DFT results

1. isolated Ta adatom on Rh(111) under 3% biaxial tensile strain: PBEsol adatom–Rh bond length (shortest) at the most stable site 2.33 angstrom, vertical adatom height in the most favourable adsorption site, referenced to the clean surface's outermost atom 1.61 angstrom, Bader charge at the most stable site 1.04 e, adatom local spin magnetic moment, magnitude, by Hirshfeld analysis at the energetically most favorable site 0.00 μ_B, hcp-hollow energy minus fcc-hollow energy -0.254 eV